DFT results

With DFT (LDA), we obtain for In<sub>2</sub>BaB<sub>2</sub>O<sub>7</sub> (Cmcm) (remark: doubtful: it includes the strain energy of another functional's geometry) a heat of formation of -2.43 eV atom⁻¹.
With DFT-HSE06, we obtain for Al<sub>2</sub>ZnTa (P4/mmm) a mean density of states in a window of roughly ±0.2 eV centred on E<sub>F</sub> of 0.356 states/eV per atom and a Fermi velocity averaged over the Fermi surface of 7.154 10⁵ m/s.